Calculated properties

1. tetragonal Ni2Pd4Cu3In3 [P4/mmm, tetragonal]: DFT-r2SCAN compression modulus 152 GPa